[r2SCAN ΔSCF on r2SCAN+rVV10 geometries] clean (1̄11) face of ZrO₂ in the monoclinic phase, surface Zr atom (bonded to 6 O, and to N of the adsorbate; 1.3 Å below the adsorbate-free surface's top heavy atom; one of 2 alike) beside reacted SiMe3(NHSiMe3) (split into C3H9Si (on O) and C3H10NSi (on Zr)), adsorption density 0.75 nm⁻² (remark: its lab check passed, but had no case like this; other products may be lower; less sure for a transition metal in a compound): core-level Zr 3d5/2 binding-energy shift (relative to the substrate's own line) = -0.05 eV, initial-state part of the Zr 3d5/2 shift (relative to the substrate's own line) = -0.01 eV, final-state (screening) part of the Zr 3d5/2 shift (relative to the substrate's own line) = -0.04 eV